DFT results

B2NAs in P-4m2 (at 2.5 GPa) was studied in r²SCAN, where its (V − V_0)/V_0 equals -1.181 %.